Crystal & System & Theory & Remark & Bond length averaged over cation layer 1 as counted from each of the two surfaces [Å] & Bond length averaged over cation layer 2 as counted from each of the two surfaces [Å] & Bond length averaged over cation layer 3 as counted from each of the two surfaces [Å] & Bond length averaged over cation layer 4 as counted from each of the two surfaces [Å] \\
\hline
slab model of the orthorhombic Pca21 HfO$_2$ (110) surface (free-standing, 8 cation layers) & bulk P along [001], NH-substituted surfaces (1 O replaced per 36 Å² on each) & r2SCAN+rVV10 & not checked against measurements & 2.074 & 2.127 & 2.128 & 2.130 \\